Computed values

According to r²SCAN+rVV10, tetragonal (P42/nmc) Hf0.5Zr0.5O2 with Ca on 3.12% of the cation sites and compensating vacancies on 1.56% of the O sites (clamped to the polar phase's (111) plane at +1% biaxial strain, in its own lowest orientation, one quasi-random Zr16Hf15CaO63 cell) has an effective coordination number of calcium of 6.7, a mean bond length at Ca sites of 2.325 angstrom, an effective coordination number of hafnium of 6.4, a mean bond length at Hf sites of 2.127 angstrom, an effective coordination number of zirconium of 6.6 and a mean bond length at Zr sites of 2.150 angstrom. According to LAK on r²SCAN geometries, an O atom (neighbours Zn at 1.90 Å (which has 4 O), Zn at 2.03 Å (4 O), Zn at 2.05 Å (4 O), In at 2.23 Å (6 O); 2.38 Å from the defect) at interstitial H (charge 0; as H on metal; nearest metals Zn at 1.9 Å, Zn at 2.8 Å, Zn at 3.0 Å, In at 3.0 Å and In at 3.1 Å) in amorphous InZnO_x (In/Zn = 5/1) (remark: a learned potential made the glass; this form is never the stable one in HSE06) has a s contribution to the local spin moment in the PAW sphere of 0.005 electrons and a n<sub>p</sub>↑ − n<sub>p</sub>↓ within the atomic PAW sphere of 0.084 electrons. At the RPBE//rev-vdW-DF2 level, *CH<sub>2</sub>NH<sub>2</sub> → *CHNH<sub>2</sub> + *H on Al<sub>3</sub>Ta(110) (Al-terminated) (remark: not checked against measurements) shows a Δ<sub>r</sub>E for separately adsorbed species of 1.28 eV. According to r²SCAN+rVV10, atomic S adsorbed on Ir(111), with a quarter layer of O in fcc hollows (2×2) (coverage 0.98 per nm²) (remark: not checked against measurements) has an energy of adsorption, negative when adsorption is favorable of -5.00 eV. According to rev-vdW-DF2, the bond scission of adsorbed CF<sub>3</sub>C(O)CC(O)CF(O)O that gives CF<sub>3</sub>C(O)CC(O)CFO* and O* on copper (111) has a C–O distance in the transition state, breaking bond of 1.79 angstrom, a magnitude of the TS imaginary frequency with the slab atoms held fixed of 264 1/cm, a transition-state net Bader charge of the adsorbate of -2.02 e and a zero-point vibrational energy correction to the forward reaction barrier of -0.02 eV. At the HSE06 hybrid DFT level, Pd on Zr's site in monoclinic ZrO2 (space group P21/c) (remark: less sure for a partly filled d or f shell; a charge may not be stable; the host's gap may be too narrow) shows an acceptor ionization energy (0/-1) of 2.27 eV, an acceptor level (0/-1) below E<sub>c</sub> of 3.00 eV, a double acceptor level (-1/-2) above E<sub>v</sub> of 2.36 eV and a double acceptor level (-1/-2) below E<sub>c</sub> of 2.90 eV. According to r²SCAN-D4//ωB97X-D3(BJ), the electron-induced loss of a singly charged chlorine cation from gas-phase SiCl<sub>2</sub>(OSiH<sub>3</sub>) leaving neutral SiCl(OSiH<sub>3</sub>) and 2 free electrons (remark: not checked against measurements) has a thermodynamic energy threshold E<sub>thr</sub> at 0 K of 16.12 eV. At the PBEsol on r²SCAN geometries level, slip on (010) with slip vector [100] in PdGe (space group Pnma) (interplanar spacing at the slip plane 1.78 Å, lattice parameters b < a < c) (remark: not checked against measurements) shows a γ<sub>us</sub> (normal relaxation only) of 1317 mJ/m². According to r²SCAN + transition-state theory with r²SCAN vibrations, RuSi (space group Pm-3m) (ideal stoichiometry) (remark: this method missed its lab check on diffusion in compounds; a lower path may exist) has a local Arrhenius slope at 300 °C, as an activation energy, of the net-transport (not tracer) diffusivity of Ru of 3.82 eV, a log10 of the mass-transport (non-tracer) diffusion coefficient of Ru in cm²/s at 100 °C of -50.6, a log10 of the mass-transport (non-tracer) diffusion coefficient of Ru in cm²/s at 300 °C of -32.6, a log10 of the mass-transport (non-tracer) diffusion coefficient of Ru in cm²/s at 400 °C of -27.6, a diffusion prefactor D<sub>0</sub> for net transport of ruthenium, not tracer of 9 cm²/s and an activation volume for net-transport (non-tracer) diffusion of Ru of 1.31 atomic volumes. According to HSE06 hybrid DFT, a Si vacancy complexed with an interstitial F atom in Si (N↑ − N↓ equivalent to 0 μB at q = +1 and 1 μB at q = 0) (remark: such values missed their lab check) has a full width at half maximum of the emission band at 0 K for hole capture at charge 0 of 0.06 eV. At the rev-vdW-DF2//r²SCAN+rVV10 level, the reaction SiH2Cl2(g) → SiH2Cl* + Cl* (dissociative adsorption) at the two atoms of one dimer (bare Si and bare Si) on Si(001) 2×1 surface, H-terminated away from the reaction site, with one As atom immediately beneath the site (surface cell area 2.36 nm²) (remark: not checked against measurements) shows an E<sub>ads</sub> before reaction (negative = bound) of -0.38 eV and a reaction energy relative to the separated reactants of -1.48 eV. According to r2SCAN meta-GGA, a Zn atom (bonded to 3 O and 1 H; to 4 O without the defect; 1.73 Å from the defect) at an O vacancy holding one H (charge +1; as H on metal; the missing O was bonded to 1 In, 1 Ga and 1 Zn; nearest metals Ga at 1.6 Å, Zn at 2.1 Å, In at 2.5 Å, Zn at 3.0 Å and In at 3.6 Å) in amorphous InGaZnO4 of low density (5.24 g/cm³) (remark: not checked against measurements; a learned potential made the glass; without the cell's charged background, about 0.2 eV higher per unit of positive charge; with the core hole its sign may differ) has a ΔE<sub>B</sub>(Zn 1s, initial state) with respect to the pristine-film Zn average of 0.64 eV and an initial-state Zn 1s core-level shift (CLS) from the same atom's binding energy in the pristine structure of 0.87 eV. At the ωB97M-V/SMD//B3LYP-D4 with 12 explicit outer waters level, the reaction [WO(C<sub>6</sub>H<sub>4</sub>O<sub>2</sub>)(OH)<sub>2</sub>(H<sub>2</sub>O)] + C<sub>6</sub>H<sub>6</sub>O<sub>2</sub> ⇌ [WO(C<sub>6</sub>H<sub>4</sub>O<sub>2</sub>)(C<sub>6</sub>H<sub>5</sub>O<sub>2</sub>)(OH)] + 2 H<sub>2</sub>O in aqueous solution (ligand, in any protonation state: catecholate) (remark: not checked against measurements, and ωB97M-V/SMD's mean absolute error on binding constants is 1.8 log units) shows a decimal logarithm of the equilibrium constant K at 25 °C of -0.1 and a standard free energy of reaction (ΔG°_r, 25 °C) of 0.6 kJ mol⁻¹. At the DFT (PBEsol) level, the 180° domain wall parallel to (21-30) in ZnSe (wurtzite, P6_3mc) (IDB*-type boundary kinked every 2½ cells, advancing by displacement of its kinks) (remark: not checked against measurements) shows an areal energy density of the domain wall of 154.9 mJ/m², a domain-wall migration barrier per unit area of 84.4 mJ/m² and a polarisation difference between the two domains separated by the wall of 116.8 μC/cm2. According to RPBE, As substituting for Si at the coincidence interface of C54 TiSi2(001) with Ta-terminated WC-type TaN(0001) (one solute atom in 1.38 nm², cells matched 7:19 at the surfaces, in-plane twist 4.2°, TaN strains -1.2% and -1.8%, abc setting ordered shortest to longest) (remark: the same calculation in r2SCAN missed its lab check; an idealized interface, with no sites tried inside the TaN; the conductor would break within itself first) has a Rice-Wang strengthening energy per solute atom (positive = strengthening, negative = embrittling), solute remaining on the TiSi<sub>2</sub> surface of -0.51 eV. According to r²SCAN + T-matrix and Boltzmann transport, C replacing Ge in zinc-blende Ge<sub>0.5</sub>Si<sub>0.5</sub> (ordered host, 1×10²⁰ defects per cm³ in charge state 0) (remark: this method missed its lab check; the real, disordered material conducts heat much less well) has an average inverse relaxation time for phonon-defect scattering at 0.5 THz (force-constant change ΔK only) of 0.0013 ns⁻¹, an average inverse relaxation time for phonon-defect scattering at 1 THz (force-constant change ΔK only) of 0.026 ns⁻¹, an average inverse relaxation time for phonon-defect scattering at 1.5 THz (force-constant change ΔK only) of 0.20 ns⁻¹, an average inverse relaxation time for phonon-defect scattering at 2 THz (force-constant change ΔK only) of 1.2 ns⁻¹, an average inverse relaxation time for phonon-defect scattering at 3 THz (force-constant change ΔK only) of 22 ns⁻¹ and an average inverse relaxation time for phonon-defect scattering at 4 THz (force-constant change ΔK only) of 71 ns⁻¹. At the rev-vdW-DF2 level, Mo(110) with one Mo atom 2.1 Å below the surface replaced by Pt (remark: this method missed its lab check on pure metals) shows a substitution energy of Pt for Mo relative to bulk Pt and bulk Mo of 0.36 eV and an E<sub>segr</sub> from a like site at 4.4 Å depth to this site (negative if exothermic) of 0.02 eV. At the r2SCAN meta-GGA level, an In atom (neighbours O at 2.02, 2.06, 2.14, 2.17 and 2.19 Å; nearest metal Ga at 3.07 Å; 2.64 Å from the defect) at an O vacancy (charge +1; the missing O was bonded to 1 In, 1 Ga and 2 Zn; nearest metals Ga at 1.7 Å, Zn at 1.8 Å, Zn at 2.0 Å, In at 2.6 Å and Zn at 3.3 Å) in amorphous In-Ga-Zn oxide (In:Ga:Zn = 5:1:6) (remark: not checked against measurements; a learned potential made the glass; this method's Ga and In couplings were 30 to 70% too small in two measured radicals; the isotropic part lacks core polarization; this form is never the stable one in HSE06) shows an A<sub>iso</sub>(¹¹⁵In) of -48.9 MHz, a principal value of A(¹¹⁵In) with the smallest magnitude of -43.8 MHz, a principal value of A(¹¹⁵In) with the second-largest magnitude of -50.4 MHz and a principal ¹¹⁵In hyperfine coupling constant of greatest magnitude of -52.6 MHz. At the ωB97M-V//ωB97X-D3(BJ) level, the pre-reaction complex of the gas-phase ligand exchange MoCl<sub>4</sub> + AlH(CH<sub>3</sub>)<sub>2</sub> → MoHCl<sub>3</sub> + Al(CH<sub>3</sub>)<sub>2</sub>Cl (triplet electronic state) (remark: not checked against measurements) shows an enthalpy at 298 K with respect to the infinitely separated reactants of -50.0 kJ mol⁻¹. At the ωB97M-V//ωB97X-D3(BJ) level, the gas-phase dissociation SiF4(PMe3)⁺ (in loosely held pieces) → SiF3(PMe3)⁺ + F (remark: not checked against measurements) shows an energy of dissociation at 0 K of 3.54 eV. According to DFT (PBEsol), rutile TiO2 with 1 La for Ti and 1 interstitial H in 8 formula units (lowest arrangement found, stress-free, space group P1, the ideal rutile cell's axes a ≤ b) (remark: not checked against measurements; the rutile cell is partly reconstructed; undoped rutile TiO2 comes out much too soft; includes local shifts around the defects) has an avg. Ti polar shift ∥ a of 0.028 angstrom, a mean polar displacement Δ_Ti along b of 0.042 angstrom, a mean polar displacement Δ_Ti along c of 0.015 angstrom and a P<sub>ionic</sub> from formal oxidation states of 7.6 μC/cm2. According to r²SCAN+rVV10, a regular Al-O bond near the interface of Al2O3 on cation-terminated In0.5Ga0.5As(001) (1.3 Å into the amorphous Al2O3 from interface 1, the upper cation-terminated (001) face of In0.5Ga0.5As against Al2O3, total charge 0, reaction: among the atoms of Al-O + H2, a step that breaks Ga-O, O-Al, O-Al and H-H and forms Ga-H, In-O and O-H) (remark: one path at one site in one model; a more direct path may be much lower; not checked against measurements) has an energy of the transition state with respect to the neutral site plus free H<sub>2</sub> of 2.15 eV. According to DFT (PBEsol), polar orthorhombic (Pca21) Hf0.5Zr0.5O2 with Y on 6.25% of the cation sites and F on 3.12% of the anion sites (stress-free, one quasi-random Hf15Zr15Y2O62F2 cell, single domain, axis 1 the long one and 3 along the polarization as counted from fluorite) (remark: not checked against measurements) has a piezoelectric modulus d<sub>33</sub> of -2.2 pm/V, a piezoelectric modulus d<sub>31</sub> of -2.3 pm/V, a piezoelectric modulus d<sub>32</sub> of -2.4 pm/V, a piezoelectric modulus d<sub>15</sub> of -2.8 pm/V, a piezoelectric modulus d<sub>24</sub> of 8.4 pm/V and an effective thin-film piezoelectric constant d33,f, clamped in plane, along c of -3.72 pm/V. According to r2SCAN meta-GGA, W (space group Im-3m) (under uniaxial tension along [111], all other stress components relaxed) has a lowest vibrational frequency of a small supercell strained 22.5% in tension (rigid translations removed, imaginary shown as negative) of 2.25 THz. According to ωB97X-D3(BJ), the transition state of the gas-phase abstraction Ir(EtCp)(chd) + H → Ir(cyclo[C(CH2CH2)CHCHCHCH])(chd) + H2 (doublet path; chd: 1,3-cyclohexadiene) has a length of the C-H bond being cleaved of 1.39 angstrom, a Mayer bond order of the breaking C–H bond of 0.44, an interatomic distance of the nascent H-H bond of 0.93 angstrom and a MBO(H–H) for the bond being formed of 0.55. At the r2SCAN meta-GGA level, Si_ad on Si-terminated B20-RhSi(111) (unreconstructed surface, lowest-energy termination) (remark: not checked against measurements; this ideal face wouldn't be stable in equilibrium) shows a Vineyard pre-exponential factor of 6.0 THz and an abs(ν<sub>imag</sub>) at the saddle point of 3.5 THz. At the PBE0-D3(BJ)//ωB97X-D3(BJ) level, the gas-phase dissociative electron attachment e⁻ + AsH2(OMe) → AsH2⁻ + OCH3 (remark: not checked against measurements) shows a thermodynamic energy threshold E<sub>thr</sub> at 0 K of 1.49 eV. According to ωB97M-V//ωB97X-D3(BJ), the gas-phase dissociation Si2H5(NiPr2)⁺ → SiH3SiH2NCH(CH3)2⁺ (rearranged) + iPr (parent molecule: (diisopropylamino)disilane) (remark: not checked against measurements) has an energy of dissociation at 0 K of 0.50 eV. At the RPBE//rev-vdW-DF2 level, SiF<sub>2</sub> adsorbed at the Ni-terminated (100) face of δ-Ni<sub>2</sub>Si, with axes b < a < c (remark: the same calculation in rev-vdW-DF2 missed its lab check) shows an E<sub>ad</sub> (negative = bound) of -1.76 eV and a formation energy relative to HF(g), SiH<sub>4</sub>(g) and H<sub>2</sub>(g) of -2.65 eV. At the B2GP-PLYP-D3(BJ)//ωB97X-D3(BJ) level, the gas-phase dissociative electron attachment e⁻ + Si(OH)2(OMe)2 → Si(OH)(OMe)2 + OH⁻ (remark: not checked against measurements) shows a thermodynamic energy threshold E<sub>thr</sub> at 0 K of 4.09 eV. At the PBE0-D3(BJ)/SMD//B3LYP-D4 with no outer waters level, the ligand substitution [Fe(H<sub>2</sub>O)<sub>6</sub>]³⁺ + C<sub>5</sub>H<sub>7</sub>O<sub>2</sub>⁻ → [Fe(C<sub>5</sub>H<sub>7</sub>O<sub>2</sub>)(H<sub>2</sub>O)<sub>4</sub>]²⁺ + 2 H<sub>2</sub>O in water (ligand, in any protonation state: acetylacetonate) (remark: the same calculation in ωB97M-V/SMD missed its lab check; the method's mean absolute error on like measurements is 8.8 log units) shows a log K for binding at 25 °C of 27.7. At the r²SCAN on r²SCAN+rVV10 geometries level, a surface Ru atom (bonded to H and 9 Ru; 0.1 Å below the adsorbate-free surface's top heavy atom) beside the adsorbed product of the step Ta(NMe2)5 → Ta(NMe2)4* + NMe2* on bare Ru(0001) (coverage 0.99 per nm²) (remark: the product may have lower forms) shows a Bader charge on Ru in the ground state of 0.00 e and a Ru Bader charge (core-hole state, incl. hole charge) of -0.28 e.